DFT results

| Crystal | Symmetry | System | Method | Remark | Result | lab value |
|---|---|---|---|---|---|---|
| trigonal Mo4NbV | #164 | - | r2SCAN meta-GGA | - | ρ_calc 9.383 g/cc; average nearest-neighbor distance 2.700 Å; lattice constant a 4.438 Å; c-axis lattice parameter 5.475 Å; average distance from the V site to its 8 nearest neighbors 2.721 Å | - |
| rutile-type iridium oxide | - | +2% strain applied along the [100] axis | HISS | - | mean density of states in a window of roughly ±0.2 eV centred on E_F 0.360 states/eV per atom; total energy per atom referenced to zero strain 1.794 meV/atom; longitudinal stress in uniaxial tension (+) or compression (−) 2.897 GPa | - |
| orthorhombic InAgSr | #44 | ε_biax = -2.25% in the (001) plane | PET-OMAD-S (machine-learned potential) | - | volume 26.1 A^3/atom | - |
| tetragonal MoW5 | #123 | same cell size and shape as Nb5Mo | r2SCAN meta-GGA | without LO-TO splitting | highest-frequency Γ mode without LO–TO splitting 208 cm⁻¹ | - |
| rhombohedral Al2InSc2N5 | #166 | - | DFT (PBEsol) | - | elastic stiffness constant C13 95.89 GPa; elastic stiffness constant C33 479.6 GPa; elastic stiffness constant C44 137.1 GPa; Poisson's ratio ν_H in the Hill approximation 0.225; polycrystalline P-wave velocity 8.898 km s⁻¹; transverse elastic wave velocity in the polycrystal 5.299 km s⁻¹ | - |
| monoclinic ZnHg2CdTe3S | #6 | - | HSE06 hybrid DFT | - | mixing energy relative to CdHg2ZnTe4 and CdHg2ZnS4 in the Amm2 structure 33.40 meV/atom | - |
| trigonal Cu2NaKSe2 | #164 | - | r2SCAN+D4 | doubtful: it includes the strain energy of another functional's geometry | ΔE_f -0.75 eV atom⁻¹ | - |
| wurtzite cadmium selenide | #186 | - | DD-RSH-CAM | - | calculated band-gap energy 1.69 eV | band gap = 1.7 eV (hexagonal) |
| Ti3W | Amm2 | - | OFR2 | - | mean density of states in a window of roughly ±0.2 eV centred on E_F 1.490 states/eV per atom; Fermi velocity averaged over the Fermi surface 2.458 10⁵ m/s | - |
| monoclinic Cd2Cs2SPo2 | #12 | - | r2SCAN meta-GGA | without LO-TO splitting | highest-frequency Γ mode without LO–TO splitting 312 cm⁻¹ | - |
| monoclinic ZrHfSe2Te2 | #10 | - | rev-vdW-DF2 | - | calculated band-gap energy 0.00 eV | - |
| tetragonal NiAuFe | #107 | - | r2SCAN meta-GGA | - | elastic stiffness constant C12 138.0 GPa; elastic stiffness constant C13 156.3 GPa; elastic stiffness constant C33 195.5 GPa; elastic stiffness constant C44 77.32 GPa; largest local magnetic moment (spin contribution) 3.133 Bohr magnetons; Poisson's ratio ν_H in the Hill approximation 0.374 | - |